Calculated properties

adsorbed NH + adsorbed O → adsorbed OH + adsorbed N over Rh(100) by r²SCAN+rVV10//rev-vdW-DF2 (remark: not checked against measurements) => ΔE_rxn (species adsorbed separately) 0.21 eV
dissociation of HBr* into Br* and H* on the Al-terminated ZrAl3(110) surface of the D0₂₃ phase by RPBE//rev-vdW-DF2 (remark: not checked against measurements) => ΔE_rxn (species adsorbed separately) -1.81 eV
hydroxylated hexagonal La2O3(0001) surface with 10.0 OH/nm², reaction OH* + NH3 → NH2* + H2O (surface group's replacement), slab model with a 1.20 nm² lateral cell by HSE06-D3(BJ)//r²SCAN+rVV10 (remark: not checked against measurements; the product isn't quite the equation's) => E(separated products) − E(separated reactants) 1.54 eV, energy of the adsorbed products relative to the separated reactants, before desorption 0.69 eV, ΔE_des of the gaseous product 0.85 eV
Al(C2H5)F(ads) → Al(C2H5)(ads) + F(ads) on RuAl(110) with mixed Al/Ru termination by rev-vdW-DF2 (remark: this method puts whole depositions too far uphill) => ΔE_rxn (species adsorbed separately) 0.55 eV
clean AlN(000-1) with a 2×2 Al-adatom reconstruction, reaction CBr4(g) → CBr3* + Br* (dissociative adsorption; CBr3 goes to the Al adatom and Br to the N rest atom) at an adatom and the nearest rest atom (bare Al and bare N), slab model with a 1.00 nm² lateral cell by rev-vdW-DF2//r²SCAN+rVV10 (remark: not checked against measurements) => energy change on going from the separated reactants to the product -2.42 eV
dissociation of adsorbed N2O into adsorbed N2 and O on CH2CHCH2-precovered Ir(111) (2.9 CH2CHCH2 per nm²), slab area 1.03 × 10⁻¹⁴ cm² per cell by RPBE//rev-vdW-DF2 (remark: not checked against measurements) => ΔE_rxn (species adsorbed separately) -1.93 eV
H-covered Ge(111) with one adatom bound to each topmost Ge, etch step (*Ge)SiI3 → *GeI + SiI2(g) (SiI2 leaving), simulation box with 1.25 nm² in-plane area by rev-vdW-DF2//r²SCAN+rVV10 (remark: r2SCAN+rVV10 missed its lab check on desorption) => rxn energy (to sep. products) 1.55 eV, E_des of the gaseous product 0.71 eV
SiFI* → SiF* + I* on Si-terminated ZrSi2(021) (c < a < b) by rev-vdW-DF2 (remark: not checked against measurements) => ΔE_rxn (species adsorbed separately) -0.96 eV